First-principles data

Crystal  Space group  Case  Theory  Result
Ga6NAs4Sb  Cm  neutral As vacancy (site 4 of 4), 36-atom cell  DFT-r2SCAN  avg. 1NN radial relaxation around the defect (+ outward, − inward) -0.186 Å; max. displacement of host atoms 0.570 Å
Ti$_{3}$MnRh$_{2}$  P4/mmm, #123  neutral titanium-site vacancy (8-fold site), pure-element reservoirs, 24-atom supercell  r²SCAN+rVV10  energy of formation 1.92 eV